tetragonal Al3Hf (I4/mmm, No. 139), free-standing wire, 0.79 nm across and running along [110],, D022 structure, 16 atoms per repeat, as Al12Hf4; RPBE on rescaled r²SCAN geometries (remark: run without spin, though it may be magnetic); density of states at the Fermi level 0.509 states/(eV atom)
amorphous Mo36Si24C40, melt-quenched; LDA on PBEsol geometries (remark: some light atoms bonded to each other; a learned potential made the glass); N(EF) 0.40 states/(eV atom)
cubic NiAl (Pm-3m, No. 221), random distribution of Ar on the Al sublattice, 2.8 per 100 lattice sites, or 6% of the Al sites; r²SCAN on PBEsol geometries (remark: many defects may have changed form on relaxing); density of states at the Fermi level 0.41 states/(eV atom)
hexagonal MoP (P-6m2, No. 187), unsupported 1.11-nm-thick nanosheet with (0001) faces, made, 7 atomic layers, both faces Mo-terminated, with 5.5 Cl atoms/nm² adsorbed in an ordered layer on the top face; RPBE on rescaled r²SCAN geometries; electronic density of states D(EF) per atom of the conducting material 0.977 states/(eV atom)
a-Ti36Si24N40, melt-quenched; LDA on PBEsol geometries (remark: not fully relaxed; a learned potential made the glass); N(EF) 0.46 states/(eV atom)
cubic CoSi2 (Fm-3m, No. 225), random distribution of Zn on the Co sublattice, 5.8 per 100 lattice sites, or 17% of the Co sites; LDA on PBEsol geometries; density of states at the Fermi level 0.22 states/(eV atom)
orthorhombic ZrSi2 (Cmcm, No. 63), unsupported 2.48-nm-thick nanosheet with (010) faces, made, 16 atomic layers, both faces Si-terminated and cut 2.14 Å above the next Zr layer; PBEsol on rescaled r²SCAN geometries; density of states at the Fermi level 0.379 states/(eV atom)
trigonal Pt2Al3 (P-3m1, No. 164), free-standing wire, 0.44 nm across and running along [10-10],, 7 atoms per repeat, as Al4Pt3; PBEsol on rescaled r²SCAN geometries (remark: partly reconstructed from the ideal cut); broadened density of states at the Fermi level (EF in the band gap) 0.153 states/(eV atom)
Pt2Si (I4/mmm), free-standing 0.8 nm diameter [110] nanowire, 18 atoms per repeat, as Pt12Si6; r2SCAN; broadened density of states at the Fermi level (EF in the band gap) 0.299 states/(eV atom)
tetragonal TaAs (I4_1md, No. 109), unsupported 0.59-nm-thick nanosheet with (001) faces, made, 4 atomic layers, unlike faces with the top one Ta-terminated, with 8.4 F atoms/nm² adsorbed in an ordered layer on the top face; PBEsol on rescaled r²SCAN geometries; electronic density of states D(EF) per atom of the conducting material 0.614 states/(eV atom)
orthorhombic Cu3Al (Pmmn, No. 59), unsupported 0.89-nm-thick nanosheet with (001) faces, made, with the a axis shorter than b, 8 atomic layers, both faces Al/Cu-terminated and cut 0.77 Å above the next Cu layer; r2SCAN; density of states at the Fermi level 0.260 states/(eV atom)
PtAl2 (Fm-3m), randomly placed Al atoms on Pt sites, 5.8 per 100 lattice sites, or 17% of the Pt sites; PBEsol; density of states at the Fermi level 0.37 states/(eV atom)
hexagonal Re (P6_3/mmc, No. 194), unsupported 3.11-nm-thick nanosheet with (10-10) faces, made, 26 atomic layers, both faces Re-terminated and cut 0.80 Å above the next layer; RPBE on rescaled r²SCAN geometries; density of states at the Fermi level 0.838 states/(eV atom)
tetragonal Ta2Si (I4/mcm, No. 140), free-standing wire, 0.48 nm across and running along [110],, 10 atoms per repeat, as Ta6Si4; PBEsol on rescaled r²SCAN geometries; density of states at the Fermi level 0.679 states/(eV atom)
tetragonal CuAl2 (I4/mcm, No. 140), unsupported 1.12-nm-thick nanosheet with (101) faces, made, 18 atomic layers, both faces Al-terminated and cut 0.34 Å above the next Cu layer, with 4.3 H atoms/nm² adsorbed in an ordered layer on the top face; RPBE on rescaled r²SCAN geometries; electronic density of states D(EF) per atom of the conducting material 0.367 states/(eV atom)
tetragonal Os2Al3 (I4/mmm, No. 139), free-standing wire, 1.06 nm across and running along [100],, 20 atoms per repeat, as Al12Os8; PBEsol on rescaled r²SCAN geometries (remark: functionals differ widely on its moments); density of states at the Fermi level 0.656 states/(eV atom)